Q: What does PBEsol give for Ca3PbGa4O10 [P1]?
A: The average distance from Pb to its 7 nearest neighbors is 2.599 Å.